DFT results

At the hybrid DFT (HSE06) level, Ag2CoNi2Rh [P1] (remark: doubtful: it includes the strain energy of another functional's geometry) shows an enthalpy of mixing ΔH_mix from the Cm end members RhCo3Ag2 and RhNi3Ag2 of -10.31 meV atom⁻¹.